Simulation summary

Compound & Case & Method & Remark & Result \\
\hline
C2H6(ads) on NiAl(100) with Al termination & - & rev-vdW-DF2 & - & carbon–hydrogen bond length in the adsorbate 1.10 angstrom; C-C bond length of the adsorbed species 1.52 angstrom \\
CH3F adsorbate on the Co/Si-terminated CoSi2(110) facet & - & rev-vdW-DF2 & - & carbon–hydrogen bond length in the adsorbate 1.10 angstrom; carbon–fluorine bond length in the adsorbate 1.42 angstrom \\
SiH3CH3 on NbSi2(10-12) with Si termination and an F precoverage of 16.3 per nm² & 1.53 nm² cell & rev-vdW-DF2 & the surface itself rearranges; it may split as it lands; the layer has a lower arrangement that the search missed; may include a further rebuilding of the surface & carbon–hydrogen bond length in the adsorbate 1.10 angstrom; carbon–silicon bond length in the adsorbate 1.87 angstrom; d_max(Si-H) within the adsorbate 1.50 angstrom \\